DFT results

| Compound | System | Functional | Remark | Binding energy Eb of the zirconium 3d5/2 level with respect to the vacuum level of the surface without adsorbates (calibrated to one measured line) [eV] |
|---|---|---|---|---|
| bare monoclinic-phase ZrO₂ (1̄11) substrate | surface Zr atom (bonded to 6 O, and to I of the adsorbate; 1.3 Å below the adsorbate-free surface's top heavy atom; one of 3 alike) beside reacted SiH2I2 (split into H2ISi (on O and Zr) and I (on Zr)), adsorption density 0.75 nm⁻² | r²SCAN ΔSCF on r²SCAN+rVV10 geometries | its lab check passed, but had no case like this; its calibration, in a metal, may not carry over; other products may be lower; less sure for a transition metal in a compound | 186.69 |